Computed values

Within HSE06 on r2SCAN geometries, a Zn atom (bonded to 5 O; 3.92 Å from the defect) at an O vacancy (charge +2; the missing O was bonded to 1 In and 3 Zn; nearest metals Zn at 2.0 Å, Zn at 2.0 Å, Zn at 2.3 Å, In at 2.7 Å and In at 3.3 Å) in amorphous In-Zn mixed oxide with a molar In-to-Zn ratio of 2:1 (remark: such values missed their lab check; a learned potential made the glass) is found to have a quadrupole coupling C_Q of ⁶⁷Zn of 8.3 MHz.
A Zn atom (bonded to 4 O; to 5 O without the defect; 2.32 Å from the defect) at an O vacancy (charge +2; the missing O was bonded to 3 In and 1 Zn; nearest metals In at 2.2 Å, Zn at 2.3 Å, In at 2.4 Å, In at 2.6 Å and Ga at 3.1 Å) in glassy InGaZnO4 was studied in r2SCAN (remark: such values missed their lab check; a learned potential made the glass), where its quadrupole coupling C_Q of ⁶⁷Zn equals -19.8 MHz and its field-gradient asymmetry η equals 0.86.